Calculated properties

Sn2GaNa (C2221) / r2SCAN+rVV10 / magnetization M 0.00 μB/atom
ordered Cs0.5Rb0.5O (C2/c) / r²SCAN (remark: without LO-TO splitting) / top zone-centre optical mode 823 1/cm
K3SbS4 (I-43m) / an independent-particle absorption spectrum (r2SCAN, shifted to HSE06's gap) / ion-clamped dielectric constant within the independent-particle approximation (IPA) 3.96 / IPA birefringence Δn(0) in the static limit 0.000 / long-wavelength refractive index (IPA) 1.99 / Abbe value 15.5 / polarization-dependent absorption edge shift 0.00 eV / theoretical optical absorption edge minus bandgap 0.33 eV
Sc2MgSe4 spinel / r2SCAN+rVV10 / mass density 4.14 g cm⁻³ / formation energy with respect to competing phases 1 meV/atom / cohesive energy Ec 4.84 eV per atom
Li2PbO3 (C2/c) / DD-r2SCANH with spin-orbit coupling / DD-r2SCANH minimum direct gap minus fundamental gap 0.20 eV
CuPSe3 (P-31m) / r²SCAN / E_f -0.13 eV per atom
CsRu2Sb2 (I4/mmm) / r2SCAN, from the optical spectrum / intraband plasma energy ħω_p 2.81 eV
PtN2 (Pa-3) / DD-r2SCANH with spin-orbit coupling / theoretical band-gap energy 1.95 eV
Ag2Ca2SbAs (P3m1) / r²SCAN / magnetization M 0.00 μB/atom
Rh3Fe (P63/mmc) / r²SCAN (remark: the magnetic order is undecided) / maximum magnetic moment on an individual atom 3.40 μB / volume magnetization μ0M 0.00 T / absolute value of the spin polarization at EF 0.0 % / energy advantage of parallel spin alignment over the best alternative arrangement -3 meV per magnetic atom
In2MgS4 (Imma) / r²SCAN / magnetization M 0.00 μB/atom
CrSeBr (P42/mmc) / HSE / theoretical band-gap energy 0.98 eV
Nb2O5 (P2/m) / HSE / theoretical band-gap energy 3.19 eV; vs measured: Nb2O5 (phase not stated): band gap = 3.41 eV
BaI2 (Pmn21) / r2SCAN+rVV10 / mass density 4.53 g cm⁻³ / cohesive energy Ec 3.76 eV per atom; vs measured: BaI2 (Pnma): cohesive energy = 237 kcal/mol; BaI2 (orthorhombic, Pnma): density = 5.15 g/cm³ (298 K)
CdBaAs2O7 (P-1) / r²SCAN / mass density 5.27 g cm⁻³ / formation energy with respect to competing phases -19 meV/atom / cohesive energy Ec 4.48 eV per atom
TlCsI3 (Cmcm) / r2SCAN+rVV10 / mass density 5.50 g cm⁻³ / formation energy with respect to competing phases 52 meV/atom / cohesive energy Ec 2.48 eV per atom / N(EF) 0.40 per eV per atom
YOS (P-3m1) / r2SCAN+rVV10 / E_f -2.79 eV per atom
Ca5Ag2Cd (I4/mcm) / r²SCAN / V/N 30.4 Å^3/atom
PbCs2GeI6 (R-3) / HSE / theoretical band-gap energy 1.49 eV
AsOI (P21) / the Bethe-Salpeter equation (on r2SCAN's bands) / first bright exciton energy above S1 0.000 meV
Na2H2SO5 (Pmn21) / a learned potential, on a structure that the potential relaxed and DFT didn't / mean atomic volume of the structure optimised with a machine-learned potential and not with DFT 11.28 Å^3/atom / MLIP formation energy (MLIP-relaxed structure, no DFT relaxation) -1.760 eV per atom / energy relative to competing phases from a machine-learning potential, on a geometry optimized with the potential but not with DFT 29 meV/atom
ReO2F (P4/mmm) / r2SCAN+rVV10 / energy width ΔE of the transparent range above the lowest plasmon resonance 0.30 eV / width of the photon-energy interval showing hyperbolic behaviour 2.37 eV / C* (CIE L*C*h) 1 / CIELAB lightness 85 / a* 0.00 / b* 1
BeS2 (Pa-3) / r²SCAN / E_f -0.51 eV per atom
Ca2Si2I (R-3m) / r2SCAN+rVV10 / mass density 3.50 g cm⁻³ / formation energy with respect to competing phases 85 meV/atom / cohesive energy Ec 3.96 eV per atom / N(EF) 0.34 per eV per atom